β-Ga2O3:Si (C2/m, [Si] = 6.3×10²⁰ cm⁻³, on 1.67% of Ga sites), periodic array of neutral dopants, site beside 4 O, at the undoped r2SCAN lattice by r²SCAN (remark: not checked against measurements) -> shift of the Fermi level relative to the conduction band edge due to spin-orbit coupling (rigid-band undoped host, same electron count) 0.000 eV
2H-MoSe2:Ta (P63/mmc, [Ta] = 6.7×10²⁰ cm⁻³, 4.17% of Mo sites), bulk layered crystal, periodic array of neutral dopants, at the undoped r2SCAN+rVV10 lattice by r2SCAN on r2SCAN+rVV10 geometries (remark: not checked against measurements) -> Δ(EV − EF) due to SOC for the undoped host with rigid bands at the same hole concentration p 0.000 eV
cubic SiC (3C, F-43m) with 6.25% of the carbon atoms replaced by boron (3.0×10²¹ cm⁻³), periodic array of neutral dopants, at the undoped r2SCAN lattice by r²SCAN (remark: not checked against measurements) -> Δ(EV − EF) due to SOC for the undoped host with rigid bands at the same hole concentration p 0.005 eV
GaAs (space group F-43m) doped with 6.9×10²⁰ cm⁻³ Sn occupying 3.12% of the Ga sublattice, periodic array of neutral dopants, at the undoped r2SCAN lattice by r²SCAN (remark: not checked against measurements) -> shift of the Fermi level relative to the conduction band edge due to spin-orbit coupling (rigid-band undoped host, same electron count) -0.001 eV
β-Ga2O3 (C2/m) with Zr on 1.67% of the Ga sites (6.3×10²⁰ cm⁻³), periodic array of neutral dopants, site beside 6 O, at the undoped r2SCAN lattice by r²SCAN (remark: not checked against measurements) -> shift of the Fermi level relative to the conduction band edge due to spin-orbit coupling (rigid-band undoped host, same electron count) 0.000 eV
SiGe (F-43m) with Sb on 1.56% of the Si sites (3.7×10²⁰ cm⁻³), ordered alloy, periodic array of neutral dopants, at the undoped r2SCAN lattice by r²SCAN (remark: not checked against measurements) -> shift of the Fermi level relative to the conduction band edge due to spin-orbit coupling (rigid-band undoped host, same electron count) 0.000 eV
InP (F-43m) with Sn on 3.7% of the In sites (7.3×10²⁰ cm⁻³), periodic array of neutral dopants, at the undoped r2SCAN+rVV10 lattice by r²SCAN (remark: not checked against measurements) -> shift of the Fermi level relative to the conduction band edge due to spin-orbit coupling (rigid-band undoped host, same electron count) -0.002 eV
In-doped Ge (Fd-3m, 2.0×10²⁰ cm⁻³, 0.463 at.% substitutional In), periodic array of neutral dopants, at the undoped r2SCAN lattice, conduction band edge taken at L by r²SCAN (remark: not checked against measurements) -> Δ(EV − EF) due to SOC for the undoped host with rigid bands at the same hole concentration p 0.084 eV
2H-WS2 (space group P63/mmc) doped with 2.3×10²¹ cm⁻³ vanadium occupying 12.5% of the tungsten sites, bulk layered crystal, periodic array of neutral dopants, at the undoped r2SCAN+rVV10 lattice by r2SCAN on r2SCAN+rVV10 geometries (remark: not checked against measurements) -> Δ(EV − EF) due to SOC for the undoped host with rigid bands at the same hole concentration p -0.058 eV
hexagonal ZnO (P63mc) with Sc substituting for 2.78% of the Zn atoms (1.2×10²¹ cm⁻³), periodic array of neutral dopants, at the undoped r2SCAN lattice by r²SCAN (remark: not checked against measurements) -> shift of the Fermi level relative to the conduction band edge due to spin-orbit coupling (rigid-band undoped host, same electron count) 0.001 eV
GaN:O (P6_3mc, N_O = 9.2×10²⁰ cm⁻³, substitutional on 2.08% of the N sublattice), periodic array of neutral dopants, at the undoped r2SCAN lattice by r²SCAN (remark: not checked against measurements) -> shift of the Fermi level relative to the conduction band edge due to spin-orbit coupling (rigid-band undoped host, same electron count) 0.000 eV
P-substituted 3C-SiC (F-43m, 0.926% of the C sublattice, dopant concentration 4.5×10²⁰ cm⁻³), periodic array of neutral dopants, at the undoped r2SCAN lattice by r²SCAN (remark: not checked against measurements) -> shift of the Fermi level relative to the conduction band edge due to spin-orbit coupling (rigid-band undoped host, same electron count) -0.001 eV